compound & symmetry & case & functional & result \\
\hline
GaTi3C & R-3m & aluminum substitutional on gallium (Al_{Ga}), 1 of 7 replaced & GGA-PBEsol & density of states N(E) averaged over approximately E_F ± 0.4 eV 0.657 states/eV per atom \\
Pa & I4/mmm & Y substituting for Pa, 1 in 32 & GGA-PBEsol & density of states N(E) averaged over approximately E_F ± 0.4 eV 2.306 states/eV per atom \\
SnFeRuZr & F-43m & - & GGA-PBEsol & density of states N(E) averaged over approximately E_F ± 0.4 eV 0.361 states/eV per atom \\
Ni5Co4Fe4 & I4/m & - & AM05 & density of states N(E) averaged over approximately E_F ± 0.4 eV 0.957 states/eV per atom; spin polarisation in the vicinity of the Fermi level -61.02 %; maximum atom-resolved spin moment 2.701 μB \\